First-principles data

Crystal & Symmetry & Case & Method & min. optical phonon freq. at Γ (imag. as negative) [cm⁻¹] \\
\hline
FeCoPdNi & No. 47 & - & PET-OMat-S (machine-learned potential) & 136.6 \\
LaRu2Ge2 & I4/mmm & +1% biaxial strain in the (110) plane & DFT-PBEsol & 100.1 \\
SrPbZrHfO$_{6}$ & No. 82 & - & DFT-PBE & -87.80 \\
cubic Cs$_{3}$Sb & No. 225 & +2.4% biaxial strain parallel to (110) & DFT-PBE & 24.56 \\